Calculations on Au3VS3Se [R3m] with DFT (PBEsol) yield a hole mass (harmonic mean over directions) of 0.496 m_e, a shear modulus (Hill average) of 18.44 GPa, a Young's modulus (Hill average) of 48.21 GPa, an elastic constant C11 of 66.44 GPa and an elastic constant C12 of 29.25 GPa.
Calculations on LiSr2AgSb2 [P-6m2] with r2SCAN+D4 yield a hole mass (harmonic mean over directions) of 0.125 m_e.
With r2SCAN meta-GGA, we obtain for NaAlSe2O8 [C2/m] (remark: doubtful) a hole mass (harmonic mean over directions) of 1.980 m_e.
Calculations on the indium aluminum phosphide In2Al5P7 [R3m] with DFT (PBEsol) yield a hole mass (harmonic mean over directions) of 0.394 m_e, a shear modulus (Hill average) of 40.93 GPa, a Young's modulus (Hill average) of 105.0 GPa, an elastic constant C11 of 142.5 GPa and an elastic constant C12 of 53.03 GPa.
With r2SCAN+SOC, we obtain for ordered ZnSe0.5Te0.5 [P3m1] a hole mass (harmonic mean over directions) of 0.259 m_e.
With EV93, we obtain for the rubidium lanthanum thallium bromide RbLaTl2Br6 [R3] a hole mass (harmonic mean over directions) of 1.510 m_e.
Calculations on ordered GaP0.6As0.2Sb0.2 [R3m] with r2SCAN meta-GGA (remark: doubtful: the gap is so narrow that the bands may be inverted) yield a hole mass (harmonic mean over directions) of 0.178 m_e.
Calculations on RbLiTeF6 [P312] with r2SCAN meta-GGA (remark: doubtful) yield a hole mass (harmonic mean over directions) of 6.982 m_e.
With r2SCAN+D3(BJ)-ATM, we obtain for the calcium gallium oxide CaGa2O4 [Cmcm] a hole mass (harmonic mean over directions) of 1.226 m_e.
Calculations on K2MgGeCl6 [R-3] with r2SCAN meta-GGA yield a hole mass (harmonic mean over directions) of 2.332 m_e.
With vdW-DF-cx, we obtain for the cadmium lead sulfide Cd2PbS3 [P63mc] (remark: doubtful) a hole mass (harmonic mean over directions) of 1.011 m_e.
Calculations on RbLi2ScAs2 [P-3m1] with r2SCAN meta-GGA yield a hole mass (harmonic mean over directions) of 0.517 m_e.
Calculations on the magnesium cadmium zinc sulfide MgCdZnS3 [Cm] with r2SCAN+D3(BJ) yield a hole mass (harmonic mean over directions) of 0.537 m_e.
With LDA+SOC, we obtain for intermetallic MnAlSn [I4mm] (remark: doubtful: the gap is so narrow that the bands may be inverted) a hole mass (harmonic mean over directions) of 1.706 m_e.
Calculations on AgHg2GaS4 [I-42m] with r2SCAN+SOC yield a hole mass (harmonic mean over directions) of 0.367 m_e.
Calculations on Ba3SeTe2 [Immm] with r2SCAN+rVV10+SOC yield a hole mass (harmonic mean over directions) of 0.436 m_e.